XeF2 adsorbed on a bare GaN(10-10) slab, coverage 1.01 per nm², reacted: split into Xe (unbound) and 2 × F (on Ga), 2 Xe-F bonds opened by HSE06-D3//r2SCAN+rVV10 (remark: not checked against measurements; other products may be lower) → E_ads for reactive adsorption from the gas phase (negative if exothermic) -5.26 eV
hexafluoroacetylacetone (enol) adsorbed on Ge(100)-(2×1), with one OH and one H on each dimer, and every OH on the same side of the row, coverage 0.78 per nm², reacted: C5H3O3F6 (with OH from the surface, on Ge) by HSE06-D3//r2SCAN+rVV10 (remark: not checked against measurements; other products may be lower) → E_ads for reactive adsorption from the gas phase (negative if exothermic) -0.91 eV
MoCl5 on the clean bixbyite In2O3(111) surface, coverage 0.56 per nm², reacted: split into MoOCl3 (with O from the surface, on In and O) and 2 × Cl (on In), 2 Mo-Cl bonds opened by ωB97M-V//r2SCAN+rVV10 (remark: not checked against measurements; other products may be lower) → E_ads for reactive adsorption from the gas phase (negative if exothermic) -6.38 eV